Computed values

Task: estimate the DFT (PBEsol) result for CaMgGa2 (space group Fm-3m).
Answer: bulk modulus B 46 GPa

Q: What does DFT-LDA give for a (100) slab of Al<sub>5</sub>P<sub>3</sub>As<sub>2</sub> (space group #5) (8.8 Å thick film)?
A: The IP is 5.36 eV.

Q: What does r2SCAN meta-GGA give for Zn substituting for Be (Zn<sub>Be</sub>) in BeCN<sub>2</sub> (space group #122) (1-in-12 replacement)?
A: The computed widest band gap in the vicinity of the Fermi level is 4.745 eV and the computed energy gap between occupied and unoccupied states is 4.745 eV.

Q: What does N12 give for the (010) surface of SrSn2Te3 (space group C2/m) (13.7 Å film)?
A: The surface energy is 0.32 J/m^2.

Q: What does PBEsol+DMFT give for a (100) slab of TiMoVO<sub>6</sub> (space group #102) (4.7 Å thick film)?
A: The largest paramagnetic-state d-shell local moment at long times is 1.273 μ_B, the largest instantaneous d-shell moment m<sub>inst</sub> is 1.872 μ_B and the mass enhancement factor is 3.386.

Q: What does DFT (PBEsol) give for Pt<sub>9</sub>CuIn<sub>2</sub> (space group #123)?
A: The R at 589 nm is 67.79 %, the refractive index n (λ = 589 nm) is 2.881, the extinction coefficient κ (λ = 589 nm) is 4.551, the refractive index n (λ = 193 nm) is 1.770 and the extinction coefficient κ (λ = 193 nm) is 1.691.

Task: estimate the vdW-DF-C09 result for MnAlSi (space group #107) (remark: doubtful).
Answer: conduction-band effective mass 1.13 m0

Task: estimate the HSE06 hybrid DFT result for Sn substituting for In (Sn<sub>In</sub>) in LaCuIn (space group #157) (1-in-9 replacement).
Answer: substitution energy E<sub>sub</sub> -0.33 eV

Task: estimate the HISS result for EuGe2-type barium disilicide.
Answer: N(E) within ~0.4 eV of E<sub>F</sub> 0.188 states/eV per atom

Task: estimate the SevenNet-0 (machine-learned potential) result for LaY<sub>2</sub>IrO<sub>7</sub> (space group #63).
Answer: polycrystalline shear modulus in the Voigt-Reuss-Hill approximation 62.07 GPa, E<sub>VRH</sub> 162.0 GPa, highest zone-center phonon frequency of the computed cell 613.2 cm⁻¹, Hill-averaged Poisson ratio 0.305, isotropic aggregate V<sub>P</sub> 5.671 km s⁻¹ and shear sound speed (polycrystalline) 3.006 km s⁻¹

Task: estimate the HSE06 hybrid DFT result for a neutral Mo-on-S antisite (site 2 of 4) in ZrTaMo2S8 (space group P-6m2) (36-atom cell).
Answer: N(E) within ~0.4 eV of E<sub>F</sub> 0.276 states/eV per atom

Q: What does rVV10 give for Ni<sub>5</sub>SnSe<sub>2</sub> (space group #139)?
A: The ΔE<sub>f</sub> is -0.23 eV per atom.